Computed values

We ran r2SCAN on the O–Ge complex (O_i–Ge_Si) in low quartz (SiO2) (charge -2) and found that its Bader charge of Si (one atom 3.3 Å from the defect's centre) is 3.24 e, its Bader charge of O (one atom 4.0 Å from the defect's centre, the lower in value of 2 sorts there) is -1.63 e and its Bader charge of O (one atom 4.0 Å from the defect's centre, the higher in value of 2 sorts there) is -1.50 e.